HSE gives a Si dangling bond (backed by three Si, a model of the Pb1 centre) near the interface of SiO2 on Si(001) under 1.5% biaxial tension (at a depth of 1.1 Å in the Si from interface 1) (remark: one site in one model; one charge is only metastable; this method failed its lab check) an Et − Ev (0/-1), Si of 1.02 eV, a depth of the (0/-1) transition level below the Si conduction band edge of -0.15 eV, an ε(0/-1) − E_VBM, a-SiO₂ of 4.54 eV and an E_CBM(a-SiO₂) − ε(0/-1) of 2.94 eV. RPBE//rev-vdW-DF2 gives the reaction Rh(cod)(Cp)* → Rh(cyclo[CH2CH2CHCHCH2CHCHCH])(Cp)* + H* on Rh(111) precovered with 1.3 (Cp) per nm² (1.57 nm² cell, cod: 1,5-cyclooctadiene) a difference in gas-referenced transition-state energy between the covered and clean surfaces (covered − clean) of 0.35 eV. HSE predicts that yttrium-doped wurtzite Al₀.₆₇Sc₀.₃₃N (2.08% of cation sites) (fully relaxed Al₃₁Sc₁₆YN₄₈ supercell, one special quasi-random structure) (remark: this method missed its lab check) has a calculated E_gap (counting any defect levels) of 4.58 eV. HSE06 (partly with r2SCAN force constants) + T-matrix and Boltzmann transport gives substitutional hydrogen in diamond (C) (neutral charge state, spin S = 1/2, off-site relaxation of hydrogen, concentration 1x10^20 cm^-3) (remark: the same calculation in r2SCAN missed its lab check; leaves out scattering by the defect's spin or reorientation; from a small supercell, whose images affect the defect strongly) a κph at T = 200 K of 1480 W m⁻¹ K⁻¹, a κph at T = 400 K of 593 W m⁻¹ K⁻¹ and a κph at T = 600 K of 479 W m⁻¹ K⁻¹.